The band of the symmetric C-H stretch of CH3 bonded to C (mixed with the antisymmetric C-H stretch of CH3 bonded to O; 2 modes per cell) at the reacting site after the step N-H* + Hf(MeCp)2Me(OMe) → N-Hf(MeCp)2(OMe)* + CH4 on β-phase Si$_3$N$_4$ (0001) surface with areal densities of 6.0 NH$_2$/nm² and 6.0 NH/nm² (simulation cell of 1.5 nm²) was studied in r2SCAN+rVV10 (remark: such values missed their lab check in r2SCAN+rVV10; the product may have lower forms), where its intensity-weighted band center in the harmonic approximation equals 3012 1/cm, its Morse-corrected vibrational frequency equals 2882 1/cm and its harmonic wavenumber with deuterium substituted for hydrogen equals 2167 1/cm.
Within DFT (r2SCAN), an O atom (bonded to 2 In and 1 Zn; 2.91 Å from the defect) at an O vacancy holding two H (charge +2; as one H on metal and a hydroxyl; the missing O was bonded to 3 In and 1 Zn; nearest metals In at 2.0 Å, In at 2.3 Å, In at 2.4 Å, Zn at 2.4 Å and Zn at 3.0 Å) in amorphous InGaZnO4 (remark: not checked against measurements; a learned potential made the glass; without the cell's charged background, about 0.2 eV higher per unit of positive charge; with the core hole its sign may differ) is found to have an initial-state oxygen 1s core-electron binding energy minus its mean value in the film without defects of -0.37 eV and an O 1s binding energy shift in the initial-state approximation, relative to the same atom without the defect of 0.24 eV.
CHCHO adsorbed on the Ru(0001) surface was studied in rev-vdW-DF2 (remark: this method missed its lab check), where its formation energy referenced to gas-phase CH$_4$, H$_2$O and H$_2$ equals 1.77 eV.
Within rev-vdW-DF2, atomic I adsorbed on Ni-terminated δ-Ni2Si(100) (axes b < a < c) precovered with 6.7 I per nm² (A = 1.05 nm²) (remark: this method missed its lab check on clean surfaces) is found to have an adsorption energy ΔE$_{ads}$ (exothermic negative) of -2.21 eV and a weakening of adsorption relative to the clean surface (positive if weaker) of 0.90 eV.
Within RPBE//r2SCAN+rVV10, the etch step (*O)3Si(OH) + H2O(g) → (*O)2Si(OH)2 + *OH (H2O breaking the Si-O back bond) on amorphous SiO2 with 4.1 OH per nm² (at a site where one Si atom starts bonded to O at 1.60, O at 1.63, O at 1.64, O at 1.64 Å, 1.45 nm² cell) (remark: not checked against measurements; one patch of a glass that a learned potential made; one site of one small amorphous model; the surface is metastable, as it has a lower form) is found to have an adsorption energy before reaction (negative if bound) of -0.24 eV, a reaction energy ΔE$_r$ from the isolated reactants to the product of -0.60 eV and a best-site reaction energy, ΔE$_r$, with the separated reactants as the zero of energy of -0.84 eV.
fluorine substituting for oxygen in amorphous indium gallium zinc oxide (In:Ga:Zn = 4:2:3) (O site, original bond lengths Ga–O 1.82 Å, Zn–O 1.97 and 2.02 Å, In–O 2.26 Å) was studied in DFT (r2SCAN) (remark: a learned potential made the glass; not checked against measurements; one site in one model; in a larger cell the conduction band may take its electrons), where its (+/-) CTL below the CBM equals -1.10 eV.
Within rev-vdW-DF2, the reaction MoO2(acac)* → MoO(acac)* + O* on Mo(110) (acac: acetylacetonate) (remark: this method missed its lab check; the barrier may be too low, as DFT didn't follow the whole path) is found to have an activation energy from the adsorbed reactant of 0.22 eV.
Within transition-state theory on RPBE with r2SCAN+rVV10's prefactor, the Ru monomer at an A step (square microfacet) on Cu(111) (remark: the same calculation in r2SCAN+rVV10 missed its lab check on barriers; the adatom is metastable, as it's lower once it enters or rearranges the surface; the prefactor is assumed, and may be tenfold off) is found to have a per-path rate constant for interlayer exchange down the step at 25 °C of 7e+10 s⁻¹.
Within ωB97M-V//ωB97X-D3(BJ), the gas-phase dissociation SnMe3(OAc)⁺ → SnMe2(OAc) + CH3⁺ (remark: not checked against measurements) is found to have a reaction energy for dissociation at 0 K of 4.37 eV.
wurtzite ZnO:Y with 8.33% cation-site substitution and 4.17% of cation sites vacant for charge compensation (zero pressure, one Zn$_{42}$Y$_4$O$_{48}$ SQS) was studied in r2SCAN+rVV10 (remark: this method missed its lab check; the cell is held, and may deform if free), where its optical dielectric constant normal to the c-axis equals 4.24 and its ε∞ (E ∥ c) equals 4.30.
CaCu2Si2 in I4/mmm (r2SCAN structure) was studied in PBEsol + Boltzmann transport with a constant mean free path (remark: the same calculation in r2SCAN missed its lab check), where its weak-field ordinary Hall coefficient at 295 K with the magnetic field along the a axis equals 1.11 ×10⁻¹⁰ m³/C, its low-field ordinary Hall coeff. (295 K, B ∥ c, n-type negative) equals 0.010 ×10⁻¹⁰ m³/C and its ordinary Hall effect (OHE) coefficient averaged over orientations at 295 K (weak field, negative for electrons) equals 0.743 ×10⁻¹⁰ m³/C.
Within CCSD(T)//ωB97X-D3(BJ), gaseous CH2CN (name: cyanomethyl radical) (remark: not checked against measurements) is found to have a vertical ionization potential of 10.25 eV, a VEA of 1.47 eV and a vertical detachment energy (VDE) of the anion of 1.58 eV.
SiH$_3$SiH$_2$SiH$_2$ adsorbate on IrSi(011) with Si termination, indexed with axes b < a < c was studied in r2SCAN+rVV10//rev-vdW-DF2 (remark: the same calculation in rev-vdW-DF2 missed its lab check; an adsorbate has partly split; some starts fell apart, so it may be short-lived), where its E$_{form}$ using SiH$_4$ gas and H$_2$ gas as references equals -2.51 eV.
gaseous GeCl2(NH2) (name: amidodichlorogermanium) was studied in ωB97X-D3(BJ), where its distance from central Ge to ligand Cl equals 2.157 Å, its Ge–N distance equals 1.826 Å, its Cl–Ge–Cl angle equals 110 deg, its narrowest Cl–Ge–N angle equals 105 deg and its largest ∠Cl–Ge–N equals 106 deg.
Within DFT (r2SCAN), an O atom (bonded to 3 Ga; 2.94 Å from the defect) at an O vacancy (charge 0; the missing O was bonded to 3 Ga; nearest metals Ga at 1.5 Å, Ga at 1.6 Å, Ga at 2.5 Å, Ga at 3.3 Å and Ga at 3.3 Å) in amorphous Ga$_2$O$_3$ (remark: not checked against measurements; a learned potential made the glass; with the core hole its sign may differ) is found to have an initial-state oxygen 1s core-electron binding energy minus its mean value in the film without defects of 0.18 eV and an O 1s binding energy shift in the initial-state approximation, relative to the same atom without the defect of -0.20 eV.
Within HISS, an O vacancy with added 2 F near the interface of amorphous Al2O3 on amorphous In3GaZn2O8 (2.6 Å into the amorphous In3GaZn2O8 from interface 1) (remark: one site in one model; the defect moves or rebonds away from this site; a lower structure may be missing; not checked against measurements) is found to have a reaction energy of passivation with F$_2$ as the atomic reservoir, E$_F$ at midgap of amorphous In$_3$GaZn$_2$O$_8$ (negative if exothermic) of -5.86 eV and a passivation reaction energy ΔE (reactants 2 HF, product H$_2$, negative if exothermic), E$_F$ at amorphous In$_3$GaZn$_2$O$_8$ midgap of 0.22 eV.
The Si interstitial in carbon in Fd-3m, cubic was studied in r2SCAN with HSE06 band edges (remark: a lower state may be missing; a charge may not be stable), where its lowest stable charge state equals -2 e.
Within one-shot HSE06 on r2SCAN+rVV10 orbitals and geometries, a freestanding (011)-oriented ZrO$_2$ thin film 8 cation layers thick, cut from the ferroelectric orthorhombic Pca2_1 phase (polar axis along c, 3 HCl adsorbed on each surface per 38 Å² cell) (remark: not checked against measurements; includes the effect of the field from its faces' net charge; it may have no barrier to the lower form; only metastable) is found to have a slab energy in excess of the bulk crystal and free HCl at 0 K, divided by the total area of both surfaces of 0.063 J m-2 and a ΔE vs. bulk m-phase (P21/c) and free HCl at 0 K of 81.1 meV per cation.
The reaction 1/2 F2(g) → F(surface) on initially bare InP(110), after adsorbing 4.1 F per nm² (1.47 nm² cell) was studied in HSE06//r2SCAN+rVV10 (remark: r2SCAN+rVV10 missed its lab check on metals; a rebuilt layer, which a real surface needn't reach), where its ΔE$_r$ averaged over coverage from 0 to this value equals -3.34 eV and its mean energy of reaction for raising the coverage from 2.7 per nm² to this value equals -3.38 eV.
Within r2SCAN+rVV10, a single Mg adatom on Si(111), with one H on each top Si atom (unreacted with the surface) (remark: this method missed its lab check) is found to have an E$_{bind}$ vs. free atom (> 0 if bound) of 0.11 eV.
the reaction SiBr3N(CH3)2* → N(CH3)2* + SiBr3* on Si-terminated TaSi2(10-12) was studied in rev-vdW-DF2 (remark: not checked against measurements), where its reaction energy at infinite separation of the adsorbed species equals -1.10 eV.
Within r2SCAN-D4//ωB97X-D3(BJ), the gas-phase dissociative electron attachment e⁻ + MoO2HCl → Mo(O)HCl + O⁻ (remark: not checked against measurements) is found to have a 0 K thermochemical threshold energy of 5.07 eV.
Within DFT (r2SCAN), Ir on Si's site in Si2ON2 in Cmc21 (remark: this charge state isn't settled) is found to have a Bader charge of the Ir atom in charge state -1 of 1.15 e.
Cl on F's site next to a vacancy of F in CaF2 in Fm-3m (in the lowest form on its migration path) was studied in hybrid DFT (HSE06) (remark: not checked against measurements), where its lowest eigenvalue of the elastic dipole tensor in charge state +1, with the Fermi level at the VBM (positive for lattice expansion) equals 6.0 eV, its intermediate principal value of the elastic dipole tensor (positive = expansive) for charge state +1, Fermi level at the VBM equals 6.4 eV and its P$_{max}$(q = +1, E$_F$ = E$_{VBM}$), largest eigenvalue of the elastic dipole tensor (positive = expansion) equals 13.2 eV.
F on O's site next to interstitial H in θ-Al2O3 in C2/m (charge 0, at a 3-fold site of O, C1 symmetry) was studied in DFT (r2SCAN), where its smallest bond length r(H–Al) at the defect centre equals 1.601 Å, its ⟨d(F–Al)⟩ over 2 Al neighbors of the defect F equals 1.893 Å and its net μ$_{spin}$ equals 0 μB.
Within ωB97M-V//ωB97X-D3(BJ), the reactant complex of the gas-phase abstraction Ru(EtCp)2 + CH3 → Ru(cyclo[C(CHCH3)CHCHCHCH])(EtCp) + CH4 (calculated as a doublet) (remark: not checked against measurements) is found to have a H$_{rel}$ (298 K, separated reactants as zero) of -5.4 kJ/mol.
the fourth transition state in the aqueous cleavage of the Si-N bond of Si(NH2)2(OH)-NHSiH3 (a cluster model of silicon nitride) by HF2⁻ with NH4⁺ (3 further explicit waters, etchant at 1 mol/L, its parts already together, associative path; at this point: H transfer) was studied in B3LYP-D4/C-PCM, where its Si–N distance to the leaving group equals 1.890 Å and its modulus of the imaginary frequency ω$_i$ equals 770 1/cm.
Within DFT (r2SCAN), an In atom (bonded to 6 O; to 5 O without the defect; 2.55 Å from the defect) at interstitial H (charge -1; as a hydroxyl; nearest metals In at 2.5 Å, In at 2.8 Å, In at 2.8 Å, In at 3.1 Å and In at 3.4 Å) in a-In-Zn-O (cation ratio In:Zn = 2:1) (remark: not checked against measurements; a learned potential made the glass; metals trap two of the electrons, and in HSE06 such forms are almost never as stable as charge +1; includes a lasting rearrangement of the glass; without the cell's charged background, about 0.2 eV higher per unit of positive charge; with the core hole its sign may differ) is found to have an initial-state indium 1s core-electron binding energy minus its mean value in the film without defects of -0.15 eV and an In 1s binding energy shift in the initial-state approximation, relative to the same atom without the defect of -0.46 eV.
An O atom (in OH; bonded to H, and to Si of the surface; donating an H bond to O) of reacted EtCOOH (split into C3H5O (on Ni and Si) and OH (on Si)) on clean NiSi(010) slab (Miller indices referred to the Pnma cell with b shortest) (surface concentration Γ = 0.89 nm⁻²) was studied in PBEsol ΔSCF on r2SCAN+rVV10 geometries (remark: its lab check passed, but had no case like this; the thin slab distorts; the surface is metastable, as it has a lower form; other products may be lower), where its binding energy of the O 1s photoemission line (zero at the Fermi level, calibrated using one measured line) equals 531.28 eV.
Within optB88-vdW//rev-vdW-DF2, the reaction Rh(acac)3* → Rh(CH3C(O)CHC(CH2)O)(acac)2* + H* on Rh(111) precovered with 3.8 CO per nm² (1.57 nm² cell, acac: acetylacetonate) (remark: the same calculation in rev-vdW-DF2 missed its lab check on clean surfaces' barriers; the barrier may be too high, as the path starts above the reactants' lowest state; any barrier to entering the layer is left out) is found to have an E$_a$,app (from the gas-phase reactant) of -2.64 eV.
a pair of neutral Sn and Lu atoms in vacuum (lowest potential curve found, separated-atom asymptote set to zero) was studied in scalar-relativistic Hartree-Fock (remark: not checked against measurements), where its interaction potential at an internuclear distance of 0.4 Å equals 7911.2 eV, its interaction potential at an internuclear distance of 0.45 Å equals 5440.9 eV, its interaction potential at an internuclear distance of 0.5 Å equals 3842.5 eV, its interaction potential at an internuclear distance of 0.6 Å equals 2074.1 eV, its interaction potential at an internuclear distance of 0.7 Å equals 1187.8 eV and its interaction potential at an internuclear distance of 0.8 Å equals 699.0 eV.
Within ωB97M-V//ωB97X-D3(BJ), gaseous Fe(chd)(CO)2 (name: dicarbonyl(1,3-cyclohexadiene)iron) (remark: the triplet is spin-contaminated, so the true gap may differ much; a ground state's spin is unsure) is found to have a singlet–triplet electronic energy gap (E$_T$ − E$_S$) of 0.03 eV.